First-principles data

Compound, System, Functional, Remark, Result
amorphous Si3N4 with surface densities of 4.3 NH2 and 4.3 NH per nm², "reaction N-H* + Hf(NMe2)4 → N-Hf(NMe2)3* + HNMe2 (Hf(NMe2)4 = tetrakis(dimethylamido)hafnium) at a full inhibitor layer of butanal (bound by butanal → C4H8O*; 0.9 per nm²), in-plane cell area 1.16 nm², pressure of the gas 10 Pa", transition-state theory on optB88-vdW//r²SCAN+rVV10, not checked against measurements; its edge-sharing tetrahedra may be unusually reactive; one patch of a glass that a learned potential made; the slab has a lower form; with estimated vibrations, Arrhenius E_a of the reaction from the adsorbed state at 250 °C 0.27 eV; log10(k/s⁻¹) from the adsorbed state at 250 °C 10.5; log10 of the backward rate constant (s⁻¹) at 250 °C 11.9; log10 of the reactive sticking coefficient at 250 °C -2.2
wurtzite-type GaN with boron substituted on 4.17% of the cation sites, "(0001) film, -2% biaxial strain, one Ga46B2N48 SQS, single-domain", PBEsol, not checked against measurements, elastic constant C11 388 GPa; elastic constant C12 160 GPa; elastic constant C13 104 GPa; elastic constant C33 434 GPa; elastic constant C44 91 GPa